Relaxed structures from a DFT study of these cases:
- H in place of one Ni atom in the top plane of the ferromagnetic Ni(111) surface; H sits at the side of the vacancy
- H in place of one Ni atom 2.0 Å below the ferromagnetic Ni(111) surface; H sits at the side of the vacancy
- H in place of one Ni atom 4.0 Å below the ferromagnetic Ni(111) surface; H sits at the side of the vacancy

They can include metastable forms, forms that only their symmetry keeps from distorting, and reference structures, such as a clean host or a free molecule. Many lattices were held, and may come from another functional. Learned potentials proposed many of the starting structures, and made any amorphous part.

A slab (1 H and 53 Ni atoms, net moment 31.3 μB), relaxed in rev-vdW-DF2 with the first 18 atoms held:
54
Lattice="7.4071 0 0 -3.7035 6.4147 0 0 0 23.6" pbc="T T F"
Ni 0 1.425 5.5
Ni 2.469 1.425 5.5
Ni 4.938 1.425 5.5
Ni -1.234 3.564 5.5
Ni 1.234 3.564 5.5
Ni 3.703 3.564 5.5
Ni -2.469 5.702 5.5
Ni 0 5.702 5.5
Ni 2.469 5.702 5.5
Ni 1.234 0.713 7.516
Ni 3.704 0.713 7.516
Ni 6.172 0.713 7.516
Ni 0 2.851 7.516
Ni 2.469 2.851 7.516
Ni 4.938 2.851 7.516
Ni -1.234 4.989 7.516
Ni 1.234 4.989 7.516
Ni 3.704 4.989 7.516
Ni -0.001 0.001 9.532
Ni 2.469 0 9.529
Ni 4.939 0.001 9.531
Ni -1.234 2.138 9.535
Ni 1.233 2.138 9.531
Ni 3.704 2.136 9.532
Ni -2.467 4.276 9.532
Ni 0 4.275 9.531
Ni 2.468 4.276 9.539
Ni 3.708 3.56 11.547
Ni -0.001 5.701 11.547
Ni -0.002 1.426 11.559
Ni 2.469 1.425 11.55
Ni 4.94 1.426 11.559
Ni -1.235 3.561 11.56
Ni 1.232 3.561 11.558
Ni -2.469 5.701 11.55
Ni 2.47 5.704 11.558
Ni 1.226 0.717 13.566
Ni 3.707 0.716 13.566
Ni 6.17 0.735 13.598
Ni -0.022 2.839 13.599
Ni 4.954 2.84 13.598
Ni 2.464 2.852 13.566
Ni -1.236 4.983 13.567
Ni 1.234 4.988 13.561
Ni 3.699 4.99 13.565
Ni 3.696 2.142 15.537
Ni 0.003 4.291 15.541
Ni 4.932 4.279 15.537
Ni 1.223 6.404 15.541
Ni 1.238 2.136 15.571
Ni 2.466 4.278 15.552
Ni -3.701 6.412 15.571
Ni -1.23 6.412 15.562
H 0.307 1.247 16.55

A slab (1 H and 53 Ni atoms, net moment 31.4 μB), relaxed in rev-vdW-DF2 with the first 18 atoms held:
54
Lattice="7.4071 0 0 -3.7035 6.4147 0 0 0 23.6" pbc="T T F"
Ni 0 1.425 5.5
Ni 2.469 1.425 5.5
Ni 4.938 1.425 5.5
Ni -1.234 3.564 5.5
Ni 1.234 3.564 5.5
Ni 3.703 3.564 5.5
Ni -2.469 5.702 5.5
Ni 0 5.702 5.5
Ni 2.469 5.702 5.5
Ni 1.234 0.713 7.516
Ni 3.704 0.713 7.516
Ni 6.172 0.713 7.516
Ni 0 2.851 7.516
Ni 2.469 2.851 7.516
Ni 4.938 2.851 7.516
Ni -1.234 4.989 7.516
Ni 1.234 4.989 7.516
Ni 3.704 4.989 7.516
Ni 4.939 0 9.53
Ni 7.406 0 9.53
Ni -1.235 2.137 9.534
Ni 1.232 2.139 9.531
Ni 3.705 2.139 9.531
Ni -2.469 4.275 9.53
Ni 0 4.275 9.53
Ni 2.469 4.276 9.537
Ni -1.234 6.414 9.528
Ni 2.469 1.425 11.537
Ni -1.235 3.56 11.55
Ni -2.468 5.703 11.541
Ni -0.001 5.703 11.541
Ni -0.001 1.426 11.553
Ni 4.939 1.425 11.553
Ni 1.231 3.56 11.552
Ni 3.706 3.56 11.552
Ni 2.469 5.704 11.55
Ni 1.234 4.987 13.55
Ni 3.703 4.987 13.55
Ni 1.227 0.715 13.557
Ni 3.71 0.715 13.556
Ni 6.172 0.733 13.586
Ni -0.024 2.834 13.592
Ni 4.96 2.834 13.591
Ni 2.468 2.859 13.558
Ni -1.235 4.981 13.551
Ni 0.021 0.002 15.545
Ni 4.915 0.002 15.545
Ni 1.249 2.141 15.527
Ni 3.687 2.141 15.527
Ni -2.462 4.274 15.523
Ni -0.009 4.275 15.523
Ni -1.235 6.413 15.541
Ni 2.468 4.277 15.576
H 2.468 5.744 16.477

A slab (1 H and 53 Ni atoms, net moment 31.1 μB), relaxed in rev-vdW-DF2 with the first 18 atoms held:
54
Lattice="7.4071 0 0 -3.7035 6.4147 0 0 0 23.6" pbc="T T F"
Ni 0 1.425 5.5
Ni 2.469 1.425 5.5
Ni 4.938 1.425 5.5
Ni -1.234 3.564 5.5
Ni 1.234 3.564 5.5
Ni 3.703 3.564 5.5
Ni -2.469 5.702 5.5
Ni 0 5.702 5.5
Ni 2.469 5.702 5.5
Ni 1.234 0.713 7.516
Ni 3.704 0.713 7.516
Ni 6.172 0.713 7.516
Ni 0 2.851 7.516
Ni 2.469 2.851 7.516
Ni 4.938 2.851 7.516
Ni -1.234 4.989 7.516
Ni 1.234 4.989 7.516
Ni 3.704 4.989 7.516
Ni 2.469 0 9.529
Ni 4.94 0.001 9.534
Ni 7.405 0.001 9.534
Ni 1.233 2.137 9.533
Ni 3.705 2.137 9.533
Ni 6.173 2.136 9.534
Ni -2.469 4.276 9.529
Ni 0 4.276 9.529
Ni 2.469 4.278 9.533
Ni -1.234 3.556 11.548
Ni -2.475 5.705 11.548
Ni 0.006 5.705 11.548
Ni -0.016 1.416 11.569
Ni 2.469 1.424 11.55
Ni 4.954 1.416 11.569
Ni 1.233 3.564 11.55
Ni 3.705 3.564 11.55
Ni 2.469 5.72 11.569
Ni 1.214 0.715 13.548
Ni 3.725 0.715 13.548
Ni -0.008 2.831 13.548
Ni 4.947 2.831 13.548
Ni 1.247 5.006 13.548
Ni 3.691 5.006 13.548
Ni 2.469 2.851 13.553
Ni -1.234 4.989 13.555
H 6.172 0.713 14.714
Ni -1.235 2.15 15.523
Ni 1.236 2.139 15.539
Ni 3.702 2.139 15.539
Ni -2.468 4.277 15.537
Ni 0 4.277 15.537
Ni 2.469 4.275 15.539
Ni -3.694 6.409 15.523
Ni -1.234 6.414 15.537
Ni 1.225 6.41 15.522

A slab (1 H and 53 Ni atoms, net moment 31.2 μB), relaxed in rev-vdW-DF2 with the first 18 atoms held:
54
Lattice="7.4071 0 0 -3.7035 6.4147 0 0 0 23.6" pbc="T T F"
Ni 0 1.425 5.5
Ni 2.469 1.425 5.5
Ni 4.938 1.425 5.5
Ni -1.234 3.564 5.5
Ni 1.234 3.564 5.5
Ni 3.703 3.564 5.5
Ni -2.469 5.702 5.5
Ni 0 5.702 5.5
Ni 2.469 5.702 5.5
Ni 1.234 0.713 7.516
Ni 3.704 0.713 7.516
Ni 6.172 0.713 7.516
Ni 0 2.851 7.516
Ni 2.469 2.851 7.516
Ni 4.938 2.851 7.516
Ni -1.234 4.989 7.516
Ni 1.234 4.989 7.516
Ni 3.704 4.989 7.516
Ni -0.001 0.001 9.531
Ni 2.47 0 9.526
Ni 4.94 0.001 9.531
Ni 1.233 2.137 9.532
Ni 3.707 2.137 9.532
Ni 6.173 2.135 9.535
Ni -2.468 4.275 9.529
Ni 0 4.276 9.528
Ni 2.469 4.276 9.531
Ni 2.471 1.424 11.54
Ni -1.233 3.554 11.545
Ni 1.233 3.56 11.545
Ni 3.708 3.56 11.545
Ni -2.471 5.706 11.538
Ni 0.005 5.706 11.538
Ni 2.47 5.715 11.547
Ni -0.015 1.413 11.566
Ni 4.957 1.413 11.566
Ni 1.221 0.721 13.54
Ni 3.723 0.721 13.54
Ni 2.472 2.849 13.542
Ni -1.232 4.987 13.544
Ni 1.234 5.005 13.53
Ni 3.71 5.005 13.53
Ni -0.015 2.818 13.55
Ni 4.958 2.818 13.55
H 2.472 5.902 14.453
Ni 0.006 0.043 15.509
Ni 2.474 0.01 15.523
Ni 4.94 0.043 15.509
Ni -1.231 2.139 15.504
Ni 1.237 2.149 15.528
Ni 3.709 2.149 15.528
Ni -2.46 4.28 15.53
Ni -0.001 4.28 15.53
Ni 2.473 4.278 15.535

A slab (1 H and 53 Ni atoms, net moment 31.2 μB), relaxed in rev-vdW-DF2 with the first 18 atoms held:
54
Lattice="7.4071 0 0 -3.7035 6.4147 0 0 0 23.6" pbc="T T F"
Ni 0 1.425 5.5
Ni 2.469 1.425 5.5
Ni 4.938 1.425 5.5
Ni -1.234 3.564 5.5
Ni 1.234 3.564 5.5
Ni 3.703 3.564 5.5
Ni -2.469 5.702 5.5
Ni 0 5.702 5.5
Ni 2.469 5.702 5.5
Ni 1.234 0.713 7.516
Ni 3.704 0.713 7.516
Ni 6.172 0.713 7.516
Ni 0 2.851 7.516
Ni 2.469 2.851 7.516
Ni 4.938 2.851 7.516
Ni -1.234 4.989 7.516
Ni 1.234 4.989 7.516
Ni 3.704 4.989 7.516
Ni 2.472 0.003 9.534
Ni 4.919 0.01 9.546
Ni 1.241 2.142 9.532
Ni 3.705 2.138 9.54
Ni 6.155 2.15 9.546
Ni 0.001 4.276 9.536
Ni 2.469 4.269 9.532
Ni 4.937 4.272 9.534
Ni -3.699 6.413 9.527
H 5.997 0.813 10.697
Ni 2.509 1.422 11.54
Ni 3.727 3.531 11.54
Ni 1.241 3.56 11.548
Ni -2.458 5.696 11.544
Ni -0.006 1.435 11.558
Ni -1.241 3.555 11.551
Ni 0.005 5.713 11.551
Ni 2.458 5.704 11.558
Ni 1.244 0.711 13.547
Ni 3.733 0.72 13.528
Ni 2.484 2.843 13.547
Ni 4.947 2.823 13.528
Ni 3.711 4.982 13.547
Ni 6.165 0.718 13.553
Ni 0 2.847 13.557
Ni -1.227 4.985 13.555
Ni 1.239 4.992 13.557
Ni -1.23 2.133 15.549
Ni 1.243 2.135 15.546
Ni 3.714 2.132 15.54
Ni -2.462 4.272 15.54
Ni 2.476 4.271 15.546
Ni -3.693 6.409 15.543
Ni -1.227 6.411 15.54
Ni 1.241 6.414 15.549
Ni 0.007 4.272 15.552

A slab (1 H and 53 Ni atoms, net moment 31.1 μB), relaxed in rev-vdW-DF2 with the first 18 atoms held:
54
Lattice="7.4071 0 0 -3.7035 6.4147 0 0 0 23.6" pbc="T T F"
Ni 0 1.425 5.5
Ni 2.469 1.425 5.5
Ni 4.938 1.425 5.5
Ni -1.234 3.564 5.5
Ni 1.234 3.564 5.5
Ni 3.703 3.564 5.5
Ni -2.469 5.702 5.5
Ni 0 5.702 5.5
Ni 2.469 5.702 5.5
Ni 1.234 0.713 7.516
Ni 3.704 0.713 7.516
Ni 6.172 0.713 7.516
Ni 0 2.851 7.516
Ni 2.469 2.851 7.516
Ni 4.938 2.851 7.516
Ni -1.234 4.989 7.516
Ni 1.234 4.989 7.516
Ni 3.704 4.989 7.516
Ni 4.943 0.005 9.542
Ni 7.402 0.003 9.532
Ni 1.233 2.138 9.532
Ni 3.726 2.125 9.535
Ni 6.171 2.131 9.542
Ni -2.463 4.275 9.526
Ni 0.003 4.275 9.53
Ni 2.469 4.278 9.532
Ni -1.23 6.41 9.526
H 4.018 1.957 11.185
Ni -0.035 1.426 11.54
Ni 2.479 1.413 11.55
Ni -1.239 3.546 11.539
Ni 1.231 3.565 11.545
Ni 3.719 3.562 11.55
Ni -2.473 5.704 11.536
Ni 0.013 5.714 11.539
Ni 2.451 5.732 11.541
Ni 1.228 0.715 13.545
Ni 3.719 0.72 13.54
Ni 6.151 0.725 13.526
Ni -0.009 2.848 13.546
Ni 4.939 2.833 13.54
Ni -1.238 4.991 13.541
Ni 1.233 4.998 13.546
Ni 3.698 4.993 13.545
Ni 2.469 2.851 13.562
Ni 2.462 0.001 15.536
Ni 4.935 0.005 15.539
Ni 7.405 0.001 15.537
Ni 1.23 2.14 15.545
Ni 3.703 2.138 15.546
Ni 6.167 2.138 15.539
Ni -0.004 4.279 15.538
Ni 2.465 4.28 15.545
Ni 4.934 4.282 15.536
